First-principles data

a parallel bilayer of H-WTe2 on GaS with its upper layer shifted 1/6 of the cell's long diagonal from AbbA AbA stacking (sites lettered from the bottom, anions in capitals, strained to a common lattice, AbbA BcB is at 1/3) was studied in r²SCAN+rVV10 (remark: not checked against measurements), where its energy relative to AbbA BcB stacking equals 36.59 meV per unit cell, its distance from the top atomic plane of the lower layer to the bottom atomic plane of the upper layer equals 3.780 Å and its electrostatic potential offset between vacuum plateaus (top minus bottom) equals -19.7 mV.